First-principles data

Crystal, Symmetry, Functional, Result
cubic Ir2MgZr, Fm-3m, r2SCAN, interband ε2 (0.5 eV) 87; interband ε2 (0.75 eV) 76; interband ε2 (1 eV) 65; interband ε2 (1.25 eV) 54; interband ε2 (1.5 eV) 36; interband ε2 (2 eV) 11
HfCuZnSn, Pmmm, r2SCAN, resistivity times mean free path along worst axis 16.3 ×10⁻¹⁶ Ω m²